Boltzmann equation in r2SCAN+U gives La2Mo3O12 (lanthanum(III) molybdate) (C2/c, No. 15) a relative contribution of phonon coherences to the lattice thermal conductivity at room temperature (BTE, r2SCAN+U) of 32.00 %, a ratio of κ_ph along the most conductive direction to that along the least conductive (300 K, Boltzmann equation, r²SCAN+U) of 1.36, a minimum over directions of the lattice thermal conductivity κ_l at room temperature from Boltzmann transport using r2SCAN with a Hubbard U correction of 1.21 W/mK, an average phonon linewidth-to-frequency ratio at room temperature from the Boltzmann transport equation with r2SCAN+U of 3.40 % and a Tr(κ_ph)/3 at room temperature from the phonon Boltzmann equation at the r2SCAN+U level of 1.37 W/mK.

the Boltzmann equation for a metal (on r2SCAN's electron-phonon coupling, with PBEsol's spin-orbit correction) gives HfTa2C3 (P-3m1, No. 164) (spin-orbit: if heavy) a resistivity due to electron-phonon scattering at room temperature of 21.45 μΩ·cm, a r2SCAN electron-phonon resistivity at room temperature in the lowest-resistivity direction, including any SOC correction of 21.25 μΩ·cm, a maximum-to-minimum directional resistivity ratio from r2SCAN with any spin-orbit coupling correction of 1.03, an electronic mean free path ℓ at room temperature from r²SCAN, with any spin–orbit coupling correction included of 5.3 nm, a Drude relaxation time at room temperature (r2SCAN, with any spin-orbit correction) of 6.0 fs and a ρ(300 K) for 8 nm × 8 nm wire (r2SCAN, SOC-corrected where applicable) of 34.5 μΩ·cm.

r2SCAN+rVV10 gives TiTaSe (P4/nmm) an atomic volume of 18.5 A^3/atom.

HSE predicts that Ca2InSbN4 (Pmn21) has a lattice thermal conductivity (LTC) along the highest-LTC direction, HSE06-BTE, 300 K of 23.37 W/mK.

r²SCAN gives Nd5Pb2Sn2 (Cmce, No. 64) a B_0 of 56 GPa.

G₀W₀@r2SCAN gives PbTaSe2 (P-6m2, No. 187) a quasiparticle band narrowing at the Fermi energy (G₀W₀ on top of r²SCAN) of 1 %, an occupied bandwidth from G₀W₀ on top of r²SCAN of 6.78 eV and a quasiparticle renormalization factor Z at E_F from G₀W₀ on top of r²SCAN of 0.702.

r2SCAN+rVV10 gives CaCdSeS (P3m1, No. 156) a lattice thermal conductivity along the most conductive direction at room temperature (BTE, r2SCAN) of 3.96 W/mK.

r2SCAN, harmonic predicts that Y8Si11 (Imm2, No. 44) has a highest r2SCAN phonon frequency of 438 cm^-1, a lowest wavenumber of the cell-doubling phonons calculated with r2SCAN (negative if imaginary) of 47 cm^-1, an upper-to-lower edge frequency ratio of the lowest phonon band gap (r2SCAN, 1 if no gap) of 1.07 and a C_V per unit volume at 298 K (r²SCAN, harmonic) of 1.817 MJ/(m³·K).

r²SCAN predicts that Hf7ZrO16 (P1, No. 1) has a shear elastic modulus of 117 GPa and a Young's modulus of 298 GPa.

r2SCAN+rVV10 predicts that arsenopyrite-type RuSbTe has a ρ of 8.75 g cm⁻³, an energy above the convex hull of competing phases of -36 meV atom⁻¹ and a cohesive energy per atom of 4.39 eV/atom. Measurements on it find a density of 8.87 g/cm³ (arsenopyrite type, 298 K, X-ray density).

r²SCAN predicts that BaMg2Si2 (I4/mmm, No. 139) has a ρ(300 K) for 8 nm × 8 nm wire (r2SCAN, SOC-corrected where applicable) of 119.5 μΩ·cm, a Drude relaxation time at room temperature (r2SCAN, with any spin-orbit correction) of 19.7 fs, a phonon-limited resistivity at 77 K from the Ziman formula (r2SCAN, including any spin-orbit correction) of 8.91 μΩ·cm, a plasma frequency (r2SCAN, with any SOC correction) of 1.96 eV, a d ln ρ_e-ph/dT at room temperature (r2SCAN, SOC-corrected where applicable) of 0.373 % per K and a ρ_max/ρ_min over crystal directions of 1.37.

r²SCAN predicts that MnSnF6 (R-3, No. 148) has a maximum phonon frequency ω_max at the Gamma point (no NAC) of 585 cm^-1, a ratio of strongest-line to total infrared intensity (I_max/I_tot) of 38 %, an integrated intensity of the strongest infrared band of 717 km/mol per formula unit, a summed intensity of all IR-active modes per unit volume of 16.48 km/mol per Å³ and a wavenumber of the most intense infrared absorption band of 547 cm^-1.

GGA-PBEsol predicts that PrRe4Si2 (Cmmm, No. 65) has a B_0 of 183 GPa.

r²SCAN gives Lu2MgTe4 (Fd-3m, No. 227) a calculated band gap of 1.12 eV.

r2SCAN's bands fitted to HSE06's (with spin-orbit coupling) gives Pb2SeS (R-3m, No. 166) a bandgap of the input band structure (HSE06 with SOC) of 0.24 eV.

r²SCAN gives D03 Ta3W (Fm-3m) a net spin moment of 0.00 μ_B/atom.

time-dependent r2SCAN gives MgV4S8 (F-43m, No. 216) a position of the main maximum of −Im(1/ε) in TD-DFT of 21.8 eV.

r2SCANh gives Pb3Mg3(TeO6)(PO4)2 (P321, No. 150) an E_f of -2.20 eV/atom.

r2SCAN+rVV10 predicts that Sr3GaP3 (Cmce) has an E_f of -1.20 eV/atom.

HSE predicts that AgAlSeS (Cc, No. 9) has a calculated band gap of 2.72 eV.

Boltzmann equation in r2SCAN+rVV10 gives CsNdMnS3 (Cmcm, No. 63) a fraction of the phonon thermal conductivity carried by interband tunneling at room temperature (r2SCAN BTE) of 5.19 % and a mean relative phonon linewidth at room temperature (BTE, r2SCAN) of 1.84 %.

Boltzmann equation in r2SCAN, with C's mass set to 1 predicts that Zr3PtC (Cmcm, No. 63) (temperature: 300, mass of: C, mass: 1.0) (remark: without scattering by electrons; metallic, and in good metals electrons carry most of the heat; the lattice part leaves out scattering by electrons, so may be too high) has a κ_l,avg (300 K, BTE, r2SCAN, mass of one element modified) of 5.68 W/mK, a maximum directional κ_L at room temperature from the r2SCAN phonon Boltzmann transport equation with one element's mass modified of 7.05 W/mK, a lattice thermal conductivity along the least conductive direction at room temperature (BTE, r2SCAN, one element's atomic mass modified) of 4.35 W/mK, a lattice thermal conductivity anisotropy κ_max/κ_min at room temperature with one element's mass changed (BTE, r2SCAN) of 1.62, a direction-averaged κ_L at room temperature without isotope scattering (r2SCAN phonon BTE, modified atomic mass for one element) of 5.86 W/mK and a κ_L along a at room temperature (BTE, r2SCAN, one element's mass modified) of 7.05 W/mK.

r2SCAN+rVV10 predicts that KScW2O8 (potassium scandium tungstate) (P-3m1, No. 164) has a net spin moment of 0.00 μ_B/atom.

r2SCAN+rVV10 predicts that Sr4InO5 (I4, No. 79) has a shear elastic modulus of 49 GPa and a Young's modulus of 124 GPa.